{"compound": "clean CoSi2(111) surface with Si–Co–Si trilayer termination", "system": "Zr atom (bonded to 3 N and C, and to 3 Co of the surface) of intact adsorbed ZrCp(NMe2)3, θ = 0.91 nm⁻²", "method": "PBEsol ΔSCF on r2SCAN+rVV10 geometries", "remark": "not checked against measurements; partly dissociated, with a bond stretched by over 18%; less sure for a transition metal in a compound", "core-level Zr 3d5/2 binding-energy shift (relative to Zr bonded to 3 N and 5 C in gaseous ZrCp(NMe2)3, after adding the adsorbate-free surface's work function) [eV]": 0.37}
{"compound": "pristine (-111) facet of m-HfO2", "system": "Zr atom (in C6H18N3Zr; bonded to 3 N, and to 3 O of the surface) of the adsorbed product of the step Zr(NMe2)4 → Zr(NMe2)3* + NMe2*, θ = 0.76 nm⁻²", "method": "r2SCAN ΔSCF on r2SCAN+rVV10 geometries", "remark": "not checked against measurements; the product may have lower forms; less sure for a transition metal in a compound", "Zr 3d5/2 binding energy shift referenced to Zr bonded to 4 N in gas-phase tetrakis(dimethylamido)zirconium [eV]": 1.09, "initial-state part of the Zr 3d5/2 shift (relative to Zr bonded to 4 N in gaseous Zr(NMe2)4) [eV]": 1.99, "final-state (screening) part of the Zr 3d5/2 shift (relative to Zr bonded to 4 N in gaseous Zr(NMe2)4) [eV]": -0.90}
{"compound": "surface-hydroxylated m-ZrO2(-111) (4.5 OH_br/nm²)", "system": "Zr atom (in C3H9NOZr; bonded to N and O, and to 3 O of the surface) of the adsorbed product of the step (O)2Zr(NEtMe)2* + H2O → (O)2Zr(NEtMe)(OH)* + HNEtMe (earlier: Zr(NEtMe)4 binds at O-H and loses NEtMe as HNEtMe, then the grafted group loses NEtMe as HNEtMe to another O-H), θ = 0.75 nm⁻²", "method": "PBEsol ΔSCF on r2SCAN+rVV10 geometries", "remark": "its lab check passed, but had no case like this; the product may have lower forms; less sure for a transition metal in a compound", "Zr 3d5/2 relative binding energy (substrate line set to zero) [eV]": -0.65}
{"compound": "β-Si3N4(0001) slab terminated by 6.0 OH and 6.0 NH per square nanometer of surface", "system": "Zr atom (bonded to 4 Cl, and to O of the surface) of intact adsorbed ZrCl4, θ = 0.67 nm⁻²", "method": "r2SCAN ΔSCF on r2SCAN+rVV10 geometries", "remark": "not checked against measurements; the surface is metastable, as it has a lower form; a bond of the surface opens; less sure for a transition metal in a compound", "EB(Zr 3d5/2) − EB(Zr 3d5/2 of Zr bonded to 4 Cl in gas-phase ZrCl4) [eV]": -1.29, "ΔBE_initial(Zr 3d5/2) vs. Zr bonded to 4 Cl in ZrCl4(g) [eV]": -0.31, "screening contribution to the Zr 3d5/2 binding energy shift with respect to Zr bound to 4 Cl atoms in gaseous ZrCl4 [eV]": -0.98}
{"compound": "clean MgO(100)", "system": "Zr atom (bonded to 4 N, and to O of the surface) of intact adsorbed Zr(NMe2)4, θ = 0.71 nm⁻²", "method": "PBEsol ΔSCF on r2SCAN+rVV10 geometries", "remark": "not checked against measurements; less sure for a transition metal in a compound", "Zr 3d5/2 binding energy shift referenced to Zr bonded to 4 N in gas-phase tetrakis(dimethylamido)zirconium [eV]": -0.15}